Crystal & Case & Method & Result \\
\hline
[Ag(C$_{2}$O$_{4}$)(OH)]²⁻(aq) & linear, singlet, ligand bound by 1 carboxyl O; ligand, in any protonation state: oxalate & ωB97M-V/SMD//B3LYP-D4 with no outer waters & intrinsic atomic orbital charge on Ag 0.64 e; intrinsic atomic orbital charge on the oxalate ligand -1.83 e; intrinsic atomic orbital charge on the hydroxide ligand -0.81 e; intrinsic atomic orbital charge on the most positive H 0.365 e \\
aqueous [Ag(NO$_{3}$)$_{2}$(H$_{2}$O)$_{2}$]⁻ ion & roughly seesaw, singlet, ligand bound by 2 O; ligand, in any protonation state: nitrate & ωB97M-V/SMD//B3LYP-D4 with no outer waters & intrinsic atomic orbital charge on Ag 0.76 e; mean intrinsic atomic orbital charge per NO3 ligand -0.88 e; mean intrinsic atomic orbital charge per water ligand 0.01 e; intrinsic atomic orbital charge on the most positive H 0.422 e \\
aqueous [Ag(CH$_{2}$N$_{5}$)(OH)]⁻ ion & linear, singlet, ligand bound by 1 ring N; ligand, in any protonation state: 5-aminotetrazolate & ωB97M-V/SMD//B3LYP-D4 with no outer waters & intrinsic atomic orbital charge on Ag 0.63 e; intrinsic atomic orbital charge on the 5-aminotetrazolate ligand -0.82 e; intrinsic atomic orbital charge on the hydroxide ligand -0.81 e; intrinsic atomic orbital charge on the most positive H 0.366 e \\